Computed values

Q: What does DFT (PBEsol) give for the (100) surface of NaAsS2 (space group C2/c) (13.2 Å film)?
A: The electron affinity is 3.77 eV.

Q: What does hybrid DFT (HSE06) give for MgLuAlO4 (space group #160)?
A: The energy of formation is -3.21 eV per atom.

Task: estimate the hybrid DFT (HSE06) result for P substituting for Te (4-fold site) in Nb3Sb2Te5 (space group I-43m) (1 in 20).
Answer: calculated widest gap near the Fermi level 1.128 eV and calculated gap between filled and empty levels 0.000 eV

Task: estimate the DFT (PBEsol) result for Sb substituting for Si in CaZrSi2O7 (space group C2) (1 in 6).
Answer: substitution energy 6.42 eV

Task: estimate the HISS result for Sn2O3 (space group #12).
Answer: calculated smallest direct gap 2.967 eV and hole mass (harmonic mean over directions) 0.960 m_e

Task: estimate the DFT (PBEsol) result for Co substituting for Ni in U2Ni2Sn (space group P4/mbm) (25% Co).
Answer: density of states within about 0.4 eV of the Fermi level 1.903 states/eV per atom, spin polarisation near the Fermi level 21.62 %, net spin moment of the cell 2.337 μB and largest spin moment on one atom 0.544 μB

Q: What does DFT (PBEsol) give for the neutral point defect Si_{Ti} (next to 8 Si and 4 Ti) in ordered Zr0.5Ti1.5VSi3 (space group #6) (24-atom host supercell, chemical potentials taken from the elemental phases)?
A: The defect formation energy is 1.63 eV.

Q: What does DFT-LDA give for the La2AgIn3(11-20) surface (space group #156) (9.8 Å thick) (remark: doubtful: it includes the strain energy of another functional's geometry)?
A: The surface energy is 1.19 J/m².

Task: estimate the HSEsol result for the BeTl2GeTe4(001) surface (space group #121) (9.8 Å thick).
Answer: electron affinity 4.50 eV

Task: estimate the r2SCAN-L result for MgSc4PtCu2 (space group #166).
Answer: density of states within about 0.4 eV of the Fermi level 0.786 states/eV per atom

Q: What does DFT (r2SCAN) give for the ZrPdSi(10-10) surface (space group #189) (11.4 Å thick)?
A: The work function is 3.18 eV.

Q: What does vdW-DF3-opt1 give for the InBi(101) surface (space group #129) (3.5 Å thick) (remark: doubtful: it includes the strain energy of another functional's geometry)?
A: The surface energy is 0.50 J/m².